DFT results

LDA on r2SCAN+rVV10 geometries predicts that the Mo(110)/w-Al0.67Sc0.33N(0001)/Mo(110) capacitor in short circuit (8 cation planes thick, ordered alloy with zigzag chains of the rarer cation, bcc Mo strained to fit the film, abrupt single-domain model, with Ru in place of the metal of the electrode's first plane at its top interface, at the top electrode) (remark: the same calculation in r2SCAN+rVV10 missed its lab check; an electrode reconstructed; includes any change in the interface's bonding) has a change in electron barrier height on polarisation reversal (pointing away from the electrode minus towards it) of 0.22 eV.
RPBE on r2SCAN+rVV10 geometries gives a zero-bias MIM junction of FE Hf0.5Zr0.5O2(001) (Pca2_1) with W(110) on both sides (8 cation planes thick, ordered alloy, bcc W strained to fit the film, abrupt single-domain model, polarization counted from cubic fluorite, with W in place of all the outermost cations and 1 O added for each outermost cation at its top interface, at the bottom electrode) (remark: the same calculation in r2SCAN+rVV10 missed its lab check; includes any change in the interface's bonding) a change in electron barrier height on polarisation reversal (pointing away from the electrode minus towards it) of -0.46 eV.
PBEsol with a finer k-mesh on r2SCAN+rVV10 geometries gives a zero-bias MIM junction of FE ZrO2(001) (Pca2_1) with Pd(111) on both sides (8 cation layers thick, fcc Pd strained to match the film, abrupt interfaces, single domain, polarization referenced to cubic fluorite) (remark: the same calculation in r2SCAN+rVV10 missed its lab check; the electrode is strained by up to 5.9%; includes any change in the interface's bonding) a change in electron barrier height on polarisation reversal (pointing away from the electrode minus towards it) of -0.64 eV.
PBEsol with a finer k-mesh on r2SCAN+rVV10 geometries predicts that a shorted capacitor of polar (Pca21) ZrO2 (001) between W(110) electrodes (8 cation planes thick, bcc W strained to fit the film, abrupt single-domain model, polarization counted from cubic fluorite, with 1/2 O added and 1/2 H added for each outermost cation at its top interface, at the bottom electrode) (remark: the same calculation in r2SCAN+rVV10 missed its lab check; includes any change in the interface's bonding) has a change in electron barrier height on polarisation reversal (pointing away from the electrode minus towards it) of -0.34 eV.
r2SCAN+rVV10 gives a shorted metal-ferroelectric-metal structure of Pca2_1 Hf0.5Zr0.5O2(001) with Ti-terminated TiN(111) as top and bottom electrodes (8 cation planes thick, ordered alloy, rock-salt TiN strained to fit the film, single domain, polarization counted from cubic fluorite, with Si in place of all the outermost cations at its top interface, at the top electrode) (remark: this method missed its lab check; an interface reacted; includes any change in the interface's bonding) a change in electron barrier height on polarisation reversal (pointing away from the electrode minus towards it) of 1.14 eV and a screening length λ_eff of 0.114 Å.
RPBE on r2SCAN+rVV10 geometries gives a shorted capacitor of wurtzite AlN (0001) between Ru(0001) electrodes (8 cation planes thick, hcp Ru strained to fit the film, abrupt single-domain model, with 2/3 N added for each outermost cation at its top interface, at the top electrode) (remark: the same calculation in r2SCAN+rVV10 missed its lab check; includes any change in the interface's bonding) a change in electron barrier height on polarisation reversal (pointing away from the electrode minus towards it) of -1.15 eV.
TASK on r2SCAN+rVV10 geometries predicts that a zero-bias MIM junction of FE HfO2(001) (Pca2_1) with Mo(110) on both sides (8 cation planes thick, bcc Mo strained to fit the film, abrupt single-domain model, polarization counted from cubic fluorite, with 1/2 O added for each outermost cation at its top interface, at the bottom electrode) (remark: the same calculation in r2SCAN+rVV10 missed its lab check; includes any change in the interface's bonding) has a change in electron barrier height on polarisation reversal (pointing away from the electrode minus towards it) of -0.59 eV.
RPBE on r2SCAN+rVV10 geometries gives the Pt(111)/w-AlN(0001)/Pt(111) capacitor in short circuit (8 cation planes thick, fcc Pt strained to fit the film, single domain, with 1/3 F added for each outermost cation at its top interface, at the bottom electrode) (remark: the same calculation in r2SCAN+rVV10 missed its lab check; an electrode reconstructed; an interface reacted; includes any change in the interface's bonding) a change in electron barrier height on polarisation reversal (pointing away from the electrode minus towards it) of -0.08 eV.
LDA on r2SCAN+rVV10 geometries predicts that a shorted capacitor of polar (Pca21) HfO2 (001) between Si-ended CoSi2(001) electrodes (8 cation planes thick, fluorite-type CoSi2 strained to fit the film, abrupt single-domain model, polarization counted from cubic fluorite) (remark: the same calculation in r2SCAN+rVV10 missed its lab check; the electrode is strained by up to 5.6%; includes any change in the interface's bonding) has a change in electron barrier height on polarisation reversal (pointing away from the electrode minus towards it) of -0.01 eV.
LDA on r2SCAN+rVV10 geometries gives a shorted capacitor of polar (Pca21) Hf0.5Zr0.5O2 (001) between N-ended HfN(111) electrodes (8 cation planes thick, ordered alloy, rock-salt HfN strained to fit the film, abrupt single-domain model, polarization counted from cubic fluorite) (remark: the same calculation in r2SCAN+rVV10 missed its lab check; the electrode is strained by up to 5.3%; an electrode reconstructed; sensitive to spin; includes any change in the interface's bonding) a change in electron barrier height on polarisation reversal (pointing away from the electrode minus towards it) of 0.60 eV.
spin-polarized r2SCAN+rVV10 on geometries relaxed without spin predicts that a metal-ferroelectric-metal stack of (111)-oriented Pca2_1 HfO2 and Cr(111) electrodes at zero bias (film thickness 6 cation planes, BCC Cr electrodes strained to the film, sharp interfaces, single domain, cubic fluorite reference for P) (remark: the same calculation in r2SCAN+rVV10 missed its lab check; the electrode is strained by up to 5.6%; sensitive to spin; includes any change in the interface's bonding) has a change in electron barrier height on polarisation reversal (pointing away from the electrode minus towards it) of -0.58 eV.
RPBE on r2SCAN+rVV10 geometries predicts that the V(111)/w-AlN(0001)/V(111) capacitor in short circuit (film: 8 cation layers, single domain, electrodes: BCC V strained to film, interfaces: abrupt) (remark: the same calculation in r2SCAN+rVV10 missed its lab check; an electrode reconstructed; includes any change in the interface's bonding) has a change in electron barrier height on polarisation reversal (pointing away from the electrode minus towards it) of 0.26 eV.
PBEsol with a finer k-mesh on r2SCAN+rVV10 geometries predicts that a zero-bias MIM junction of FE Hf0.5Zr0.5O2(001) (Pca2_1) with Mo(110) on both sides (8 cation planes thick, ordered alloy, bcc Mo strained to fit the film, abrupt single-domain model, polarization counted from cubic fluorite, with Zr in place of all the outermost cations at its top interface, at the top electrode) (remark: the same calculation in r2SCAN+rVV10 missed its lab check; includes any change in the interface's bonding) has a change in electron barrier height on polarisation reversal (pointing away from the electrode minus towards it) of -0.38 eV.
PBEsol with a finer k-mesh on r2SCAN+rVV10 geometries gives a metal-ferroelectric-metal stack of (001)-oriented Pca2_1 Hf0.5Zr0.5O2 and Nb(001) electrodes at zero bias (thickness 8 cation planes, chemically ordered alloy, bcc-Nb strained in plane to the ferroelectric, atomically sharp interfaces, monodomain, polarization with respect to the cubic fluorite phase) (remark: the same calculation in r2SCAN+rVV10 missed its lab check; includes any change in the interface's bonding) a change in electron barrier height on polarisation reversal (pointing away from the electrode minus towards it) of 0.27 eV.
LDA on r2SCAN+rVV10 geometries gives a short-circuited Au(001)/PbZr0.5Ti0.5O3(001)/Au(001) capacitor with a tetragonal P4mm film (16 cation planes thick, ending in (Zr,Ti)O2 below and PbO above, ordered alloy, fcc Au strained to fit the film, abrupt single-domain model, at the top electrode) (remark: the same calculation in r2SCAN+rVV10 missed its lab check; sensitive to the k-mesh; includes any change in the interface's bonding) a change in electron barrier height on polarisation reversal (pointing away from the electrode minus towards it) of 1.34 eV.
LDA on r2SCAN+rVV10 geometries gives a metal-ferroelectric-metal stack of (111)-oriented Pca2_1 Hf0.5Zr0.5O2 and Rh(111) electrodes at zero bias (6 cation planes thick, ordered alloy, fcc Rh strained to fit the film, abrupt single-domain model, polarization counted from cubic fluorite, with 1/2 N added for each outermost cation at its top interface, at the bottom electrode) (remark: the same calculation in r2SCAN+rVV10 missed its lab check; includes any change in the interface's bonding) a change in electron barrier height on polarisation reversal (pointing away from the electrode minus towards it) of -0.05 eV.